Computed values

Within transition-state theory on optB88-vdW//r2SCAN+rVV10, the reaction HfCp(NMe2)3 → C11H22HfN3* + H* (by C-H scission; HfCp(NMe2)3 = (cyclopentadienyl)tris(dimethylamido)hafnium) at a full inhibitor layer of HCOOH (bound by HCOOH → CHO2* + ½ H2; 7.4 per nm²) on pristine W(110) (surface cell area 1.48 nm², p = 10 Pa) (remark: not checked against measurements; the inhibitors move aside, over an unknown barrier; with estimated vibrations) is found to have a Arrhenius activation energy of the reaction from the adsorbed state (250 °C) of 1.23 eV, a log10 of the rate constant of the reaction from the adsorbed state in s⁻¹ (250 °C) of 1.2, a log10 of the reverse rate constant in s⁻¹ (250 °C) of 7.7 and a log10 of the reaction probability per collision (250 °C) of -12.5.

The reaction O-H* + SiMe3Cl → O-SiMe3* + HCl (SiMe3Cl = chlorotrimethylsilane) on amorphous Al₂O₃ with 7.2 OH/nm² (surface cell area 1.11 nm², p = 10 Pa) was studied in transition-state theory on rev-vdW-DF2//r2SCAN+rVV10 (remark: this method missed its lab check on sticking probabilities; a lower path may exist; one patch of a glass that a learned potential made; other bonds change too; the slab has a lower form), where its Arrhenius activation energy of the reaction from the adsorbed state (250 °C) equals 0.53 eV, its log10 of the rate constant of the reaction from the adsorbed state in s⁻¹ (250 °C) equals 5.8, its log10 of the reverse rate constant in s⁻¹ (250 °C) equals 6.3 and its log10 of the reaction probability per collision (250 °C) equals -5.4.

The reaction O-H* + Mo(cht)(CO)3 → O-Mo(CO)3(cht·H)* (Mo(cht)(CO)3 = tricarbonyl(cycloheptatriene)molybdenum) on β-Si₃N₄(0001) surface with OH and NH densities of 6.0 and 6.0 nm⁻², respectively (surface cell area 1.50 nm², p = 10 Pa) was studied in transition-state theory on optB88-vdW//r2SCAN+rVV10 (remark: r2SCAN+rVV10 missed its lab check on sticking probabilities; the slab has a lower form; with estimated vibrations), where its Arrhenius activation energy of the reaction from the adsorbed state (250 °C) equals 1.15 eV, its log10 of the rate constant of the reaction from the adsorbed state in s⁻¹ (250 °C) equals 0.5, its log10 of the reverse rate constant in s⁻¹ (250 °C) equals 3.3 and its log10 of the forward rate per site in s⁻¹, ignoring the reverse reaction (250 °C) equals -5.8.

The reaction O-H* + Hf(OiPr)4 → O-Hf(OiPr)3* + iPrOH (Hf(OiPr)4 = tetraisopropoxohafnium) on amorphous SiO₂ with 4.1 OH/nm² (surface cell area 1.45 nm², p = 10 Pa) was studied in transition-state theory on r2SCAN+rVV10 (remark: this method missed its lab check on sticking probabilities; a lower path may exist; one patch of a glass that a learned potential made; the slab has a lower form), where its Arrhenius activation energy of the reaction from the adsorbed state (250 °C) equals 0.33 eV, its log10 of the prefactor of the reaction from the adsorbed state in s⁻¹ (250 °C) equals 12.2, its log10 of the rate constant of the reaction from the adsorbed state in s⁻¹ (250 °C) equals 9.0, its log10 of the reverse rate constant in s⁻¹ (250 °C) equals 5.2 and its log10 of the reaction probability per collision (250 °C) equals 0.0.

The reaction O-H* + Ru(acac)3 → O-Ru(acac)2* + Hacac (Ru(acac)3 = tris(acetylacetonato)ruthenium) on amorphous MoO₃ with 4.1 OH/nm² (model of the native oxide on Mo) (surface cell area 1.46 nm², p = 10 Pa) was studied in transition-state theory on rev-vdW-DF2//r2SCAN+rVV10 (remark: this method missed its lab check on sticking probabilities; an electron probably moves on adsorption; an upper limit; from a constrained structure, not a true saddle; one patch of a glass that a learned potential made; the adsorbed molecule is an ion; with estimated vibrations), where its Arrhenius activation energy of the reaction from the adsorbed state (250 °C) equals 0.93 eV and its log10 of the rate constant of the reaction from the adsorbed state in s⁻¹ (250 °C) equals 1.6.

The reaction [C4H9S]* + HfCl4 → Cl* + [C4H9S]HfCl3 at a full inhibitor layer of butanethiol (bound by BuSH → C4H9S* + ½ H2; 6.1 per nm²), less one molecule per cell, on bare Co(0001) (1.47 nm² cell, gas at 10 Pa) was studied in transition-state theory on rev-vdW-DF2//r2SCAN+rVV10 (remark: not checked against measurements; from a constrained structure, not a true saddle; the products lie above the transition state; the top may be a constrained point on the way into the layer; with estimated vibrations), where its Arrhenius activation energy of the reaction from the adsorbed state (250 °C) equals 0.83 eV, its log10 of the rate constant of the reaction from the adsorbed state in s⁻¹ (250 °C) equals 5.6 and its log10 of the reaction probability per collision (250 °C) equals -11.3.

Within transition-state theory on r2SCAN+rVV10, the reaction Ru(EtCp)(dmpd) → Ru(dmpd)* + EtCp* (Ru(EtCp)(dmpd) = (2,4-dimethylpentadienyl)(ethylcyclopentadienyl)ruthenium) at a full inhibitor layer of pyridine (bound by pyridine → C5H4N* + ½ H2; 4.5 per nm²), less one molecule per cell, on pristine (100) surface of TiN (surface cell area 1.78 nm², p = 10 Pa) (remark: not checked against measurements; from a constrained structure, not a true saddle; its electronic state is in doubt; with estimated vibrations) is found to have a Arrhenius activation energy of the reaction from the adsorbed state (250 °C) of 6.18 eV, a log10 of the prefactor of the reaction from the adsorbed state in s⁻¹ (250 °C) of 13.9 and a log10 of the rate constant of the reaction from the adsorbed state in s⁻¹ (250 °C) of -45.7.

The reaction O-H* + BuCN → O-(BuCN·H)* (BuCN = pentanenitrile) on amorphous HfO₂ with 6.7 OH/nm² (surface cell area 1.19 nm², p = 10 Pa) was studied in transition-state theory on HSE06-D3(BJ)//r2SCAN+rVV10 (remark: r2SCAN+rVV10 missed its lab check on sticking probabilities; one patch of a glass that a learned potential made), where its Arrhenius activation energy of the reaction from the adsorbed state (250 °C) equals 1.29 eV, its log10 of the rate constant of the reaction from the adsorbed state in s⁻¹ (250 °C) equals -1.8, its log10 of the reverse rate constant in s⁻¹ (250 °C) equals -0.4 and its log10 of the forward rate per site in s⁻¹, ignoring the reverse reaction (250 °C) equals -4.4.

Within transition-state theory on rev-vdW-DF2//r2SCAN+rVV10, the reaction Si-H* + PH2(tBu) → Si-PH(tBu)* + H2 (PH2(tBu) = (tert-butyl)phosphine) on Si(110):H with one Si–H bond per top-layer atom (surface cell area 1.25 nm², p = 10 Pa) (remark: this method missed its lab check on sticking probabilities; with estimated vibrations) is found to have a Arrhenius activation energy of the reaction from the adsorbed state (250 °C) of 1.78 eV, a log10 of the rate constant of the reaction from the adsorbed state in s⁻¹ (250 °C) of -5.2, a log10 of the reverse rate constant in s⁻¹ (250 °C) of -4.5 and a log10 of the reaction probability per collision (250 °C) of -19.1.

The reaction O-H* + SiMe3(NMe2) → O-SiMe3* + HNMe2 (SiMe3(NMe2) = (dimethylamino)trimethylsilane) on wurtzite CoO(0001) with 5.7 bridging OH per nm² (a model of cobalt's native oxide) (1.40 nm² cell, gas at 10 Pa) was studied in transition-state theory on optB88-vdW//r2SCAN+rVV10 (remark: r2SCAN+rVV10 missed its lab check on sticking probabilities; a lower path may exist; the saddle may be that of another motion; this method nearly closes the oxide's gap; with estimated vibrations), where its Arrhenius activation energy of the reaction from the adsorbed state (250 °C) equals 0.78 eV, its log10 of the rate constant of the reaction from the adsorbed state in s⁻¹ (250 °C) equals 3.6, its log10 of the reverse rate constant in s⁻¹ (250 °C) equals 1.7 and its log10 of the reaction probability per collision (250 °C) equals -6.5.

The reaction [S]* + HfCp(NMe2)3 → NMe2* + [S]Hf(C5H5)(NMe2)2* (HfCp(NMe2)3 = (cyclopentadienyl)tris(dimethylamido)hafnium) at a full inhibitor layer of benzenethiol (bound by PhSH → C6H5* + S* + ½ H2; 1.9 per nm²) on pristine Ru(0001) (surface cell area 1.57 nm², p = 10 Pa) was studied in transition-state theory on rev-vdW-DF2//r2SCAN+rVV10 (remark: not checked against measurements; from a constrained structure, not a true saddle; with estimated vibrations), where its Arrhenius activation energy of the reaction from the adsorbed state (250 °C) equals 1.81 eV, its log10 of the rate constant of the reaction from the adsorbed state in s⁻¹ (250 °C) equals -9.1, its log10 of the reverse rate constant in s⁻¹ (250 °C) equals 3.1 and its log10 of the forward rate per site in s⁻¹, ignoring the reverse reaction (250 °C) equals -17.4.

Within transition-state theory on optB88-vdW//r2SCAN+rVV10, the reaction Ru(tmm)(CO)3 → Ru(tmm)(CO)2* + CO (Ru(tmm)(CO)3 = tricarbonyl(trimethylenemethane)ruthenium) at a full inhibitor layer of aniline (bound by aniline + OH* → C6H6N* + H2O; 3.8 per nm²), less one molecule per cell, on disordered RuO2 layer on Ru(0001), with 3.8 OH per nm² (a model of ruthenium's native oxide) (1.57 nm² cell, gas at 10 Pa) (remark: not checked against measurements; from a constrained structure, not a true saddle; its electronic state is in doubt; one patch of a glass that a learned potential made; the true top may be higher; with estimated vibrations) is found to have a Arrhenius activation energy of the reaction from the adsorbed state (250 °C) of 1.60 eV, a log10 of the rate constant of the reaction from the adsorbed state in s⁻¹ (250 °C) of -3.0 and a log10 of the reaction probability per collision (250 °C) of -10.8.